{"formula": "orthorhombic C7H9NO3", "sg": "No. 19", "xc": "r2SCAN+rVV10", "electron DOS mass mde [mₑ]": 22, "NC (300 K) [cm^-3]": 2.5e+21, "splitting between the lowest and second-lowest conduction bands [eV]": 0.00, "valence-band hole effective mass [mₑ]": 16, "density of states effective mass of holes [mₑ]": 13, "effective density of states in the valence band at 300 K [cm^-3]": 1.2e+21}
{"formula": "rhombohedral KAgB2Cl8", "sg": "No. 148", "xc": "r2SCAN", "electron DOS mass mde [mₑ]": 0.92, "NC (300 K) [cm^-3]": 2.2e+19, "splitting between the lowest and second-lowest conduction bands [eV]": 1.60, "valence-band hole effective mass [mₑ]": 4.2, "density of states effective mass of holes [mₑ]": 9.3, "effective density of states in the valence band at 300 K [cm^-3]": 7.1e+20}